Computed values

PET-OMat-S (machine-learned potential) predicts that FeSc3Y3Sb2 (Amm2) (-1% uniaxial strain along [010]) has a total energy per atom referenced to zero strain of 0.491 meV atom⁻¹ and a uniaxial stress σ (positive in tension) of -0.656 GPa. PET-OMat-S (machine-learned potential) predicts that Hf3Ge3N8 (R3) has a stiffness matrix element C44 of 64.60 GPa, a ν_VRH of 0.307, a polycrystalline longitudinal sound velocity of 4.860 km s⁻¹, a v_t (polycrystal) of 2.566 km s⁻¹ and a Debye temperature from elastic constants of 363.0 K. MACE-MPA-0 (machine-learned potential) predicts that CaMn2Ge2 (I4/mmm) has a formation energy per atom of -0.4 eV per atom. PBEsol predicts that In2Sc2YN5 (Immm) (+1% biaxial strain in the (100) plane) has a calculated direct gap E_g,dir of 1.079 eV.